| Crystal | Space group | Method | Result | lab value |
|---|---|---|---|---|
| Fe₃Zn₁₀P₁₁S₃₆ | P1, No. 1 | r2SCAN+rVV10 | density 3.24 g cm⁻³; energy relative to competing phases 28 meV atom⁻¹; cohesive energy Ec 3.53 eV atom⁻¹ | - |
| Cr7Ge | P-4m2 | DFT-r2SCAN | density 6.91 g cm⁻³; energy relative to competing phases 22 meV atom⁻¹; cohesive energy Ec 3.52 eV atom⁻¹; density of states at the Fermi level 0.42 per eV per atom | - |
| Cd₃Tl₂Te₄ | Ibam, No. 72 | r2SCAN+rVV10 | density 6.93 g cm⁻³; energy relative to competing phases 60 meV atom⁻¹; cohesive energy Ec 2.48 eV atom⁻¹ | - |
| Sn₂Cu₃O₅ | Cmc2₁, No. 36 | HSE06+D3 | density 7.35 g cm⁻³ | - |
| LaSc2NbS6 | P21/c | r2SCAN+rVV10 | density 4.01 g cm⁻³; energy relative to competing phases 69 meV atom⁻¹; cohesive energy Ec 5.84 eV atom⁻¹ | - |
| W₄ScB | Cmcm, No. 63 | DFT-r2SCAN | density 14.77 g cm⁻³; energy relative to competing phases 141 meV atom⁻¹; cohesive energy Ec 7.10 eV atom⁻¹; density of states at the Fermi level 0.41 per eV per atom | - |
| Sn₅Te₄ | P3̄m1, No. 164 | r2SCAN+rVV10 | density 6.52 g cm⁻³; energy relative to competing phases 20 meV atom⁻¹; cohesive energy Ec 3.27 eV atom⁻¹; density of states at the Fermi level 0.07 per eV per atom | - |
| rutile-type vanadium(II) fluoride | - | r2SCAN+U | density 3.94 g cm⁻³ | density 3.96 g/cm³ (293 K) |